Calculated properties

KCu2S3 (Cmcm, #63) was studied in r2SCAN, where its net magnetization equals 0.0 μ_B/atom.

Within r2SCAN, BaCuN (C2/c, #15) is found to have a net magnetization of 0.0 μ_B/atom.

Within r2SCAN+rVV10, Ruddlesden-Popper SrLa2Al2O7 is found to have a net magnetization of 0.0 μ_B/atom.

La5Sb3 (P63/mcm, #193) was studied in r2SCAN (remark: the magnetic order is undecided), where its net magnetization equals 0.2 μ_B/atom.

Within HSE06, Cu2MnGeS4 (Pmn21, #31) is found to have a net magnetization of 0.0 μ_B/atom.

Within r2SCAN+rVV10, CaB2C6 (Fmm2, #42) is found to have a net magnetization of 0.0 μ_B/atom.

Ti3SiC (Cmcm, #63) was studied in r2SCAN, where its net magnetization equals 0.0 μ_B/atom.

Within r2SCAN, ThFe2Co3 (Cmmm) is found to have a net magnetization of 1.5 μ_B/atom.

Within r2SCAN, ScRh3Al2 (P-3m1, #164) is found to have a net magnetization of 0.0 μ_B/atom.

tetragonal SiS2 was studied in r2SCAN+rVV10, where its net magnetization equals 0.0 μ_B/atom.

Within r2SCAN, Fe4Ni15Si (P4/mmm, #123) (remark: the magnetic order is undecided) is found to have a net magnetization of 1.1 μ_B/atom.

CaMnGe (P4/nmm, #129) was studied in r2SCAN, where its net magnetization equals 0.0 μ_B/atom.